DFT results

corundum (Al₂O₃), Ca–Cl defect pair (CaAl–ClO), charge +1, spin 1/2, about C1 symmetry, nucleus: Cl with 3 Al at 2.13 to 2.24 Å and 1 Ca at 2.51 Å, part of the defect, 6.03 Å from the atom with the most spin
functional: r²SCAN on HSE06 geometries
remark: the isotropic part lacks core polarization; in a test radical the isotropic part was over 25% off the all-electron value
isotropic part of the ³⁵Cl hyperfine interaction: 0.73 MHz
axial part b of the chlorine-35 hyperfine interaction (where A∥ = a + 2b): 0.84 MHz